First-principles data

Formula & Method & Remark & Result \\
\hline
cubic copper(111) on top of trigonal BaMg2P2(0001) & r²SCAN+rVV10 & - & minimum atom–atom distance between film and substrate 2.44 Å; interface dipole 1.95 eV \\
hexagonal PtSn(10-11) on tetragonal BaAl2Te4(100) & r²SCAN+rVV10 with HSE06 band edges & this method failed a lab check: a barrier's change between two metals on one substrate & n-type Schottky barrier 0.669 eV; p-type Schottky barrier 1.34 eV \\
cubic zinc ferrite (110) on top of orthorhombic lanthanum scandate (001) & r²SCAN+rVV10 & - & ideal work of separation 2.42 J/m^2; minimum atom–atom distance between film and substrate 1.89 Å; interface dipole 1.45 eV \\
amorphous SiO2/HfO2 stack with an oxide layer whose cations are 75% titanium and 25% neodymium & DFT (r2SCAN) & a learned potential made the glass & Δt (thickness added to the stack) 2.51 Å; ΔE per cation vs. crystalline oxide -0.063 eV \\
Im-3m Na(110) on Fm-3m SrF2(110), fit 2 & r²SCAN+rVV10 & this method failed a lab check: work of separation & ideal work of separation 0.473 J/m^2 \\
C2/m TaAs2(20-1) on I4/mmm CaO2(001) & r²SCAN+rVV10 & - & minimum atom–atom distance between film and substrate 1.70 Å; interface dipole 0.759 eV \\
CdxMg1−xTe (x = 0.125)/Hg0.5Mg0.5S0.25Te0.75 interface, pseudomorphic on CdTe(001) & HSE06 with spin–orbit coupling & - & conduction band offset (Hg0.5Mg0.5S0.25Te0.75 relative to Cd0.125Mg0.875Te) -1.22 eV; valence band offset (Cd0.125Mg0.875Te relative to Hg0.5Mg0.5S0.25Te0.75) -0.390 eV; theoretical E_g(Cd0.125Mg0.875Te) 2.64 eV; theoretical E_g(Hg0.5Mg0.5S0.25Te0.75) 1.03 eV \\
film of cubic aluminum antimonide (100) on tetragonal InPS4(100) & r²SCAN+rVV10 with HSE06 band edges & - & valence band offset (AlSb relative to InPS4) 1.55 eV; conduction band offset (AlSb relative to InPS4) -0.361 eV \\
Pm-3m LaSn3(110) on Fm-3m Au(110), fit 2 & r²SCAN+rVV10 & - & ideal work of separation 2.24 J/m^2; minimum atom–atom distance between film and substrate 2.65 Å; Φ(LaSn3) − Φ(Au) -1.74 eV \\
cubic copper(110) on top of monoclinic NdCuS2(001) & r²SCAN+rVV10 & - & minimum atom–atom distance between film and substrate 2.21 Å; interface dipole 0.196 eV \\
cubic gold(111) on rhombohedral sodium nitrate (0001) & r²SCAN+rVV10 with HSE06 band edges & this method failed a lab check: a barrier's change between two metals on one substrate & n-type Schottky barrier 1.43 eV; p-type Schottky barrier 3.70 eV \\
orthorhombic Pd3B(001) on top of orthorhombic Ag2BaSnSe4(100) & r²SCAN+rVV10 & this method failed a lab check: work of separation & ideal work of separation 1.37 J/m^2 \\